First-principles data

ordered Ba0.5Sr0.5TiO3 (space group Fm-3m), +1.5% (001) biaxial strain, out-of-plane dimension fixed by MACE-MPA-0 (machine-learned potential) -> energy relative to the unstrained cell 6.952 meV/atom, mean in-plane stress, positive in tension 5.611 GPa
Na2Sb4O11 (space group R-3c), -1% isotropic strain within the (10-10) plane by PBEsol -> energy relative to the unstrained cell 1.867 meV/atom, mean in-plane stress, positive in tension -2.441 GPa
ordered HfGa0.5Al0.5 (space group Cmmm), -1% isotropic strain within the (010) plane by PET-OMAD-S (machine-learned potential) -> energy relative to the unstrained cell 1.929 meV/atom, mean in-plane stress, positive in tension -1.450 GPa
ZnCd5Te6 (space group P31m), -2% biaxial strain in the (0001) plane by PET-MAD-S 1.6 (machine-learned potential) -> energy relative to the unstrained cell 6.266 meV/atom, mean in-plane stress, positive in tension -1.489 GPa
CuPt-ordered In0.5Ga0.5As (space group R3m), +2.4% (0001) biaxial strain, out-of-plane dimension fixed by PET-OMat-S (machine-learned potential) -> energy relative to the unstrained cell 11.77 meV/atom, mean in-plane stress, positive in tension 2.776 GPa
Sr2TiSnO6 (space group I4/m), +1.6% uniaxial deformation along [001] by CHGNet 0.3.0+D3(BJ) (machine-learned potential) -> energy relative to the unstrained cell 2.029 meV/atom, uniaxial stress, positive in tension 3.050 GPa
Co2ZrSi6 (space group P-3m1), +2% biaxial strain in the (11-20) plane by PET-OMAD-S (machine-learned potential) -> energy relative to the unstrained cell 8.906 meV/atom, mean in-plane stress, positive in tension 4.829 GPa
ScLaBiFeO6 (space group R3), +0.8% biaxial strain in the (0001) plane by SevenNet-l3i5+D3(BJ) (machine-learned potential) -> energy relative to the unstrained cell 1.329 meV/atom, mean in-plane stress, positive in tension 2.120 GPa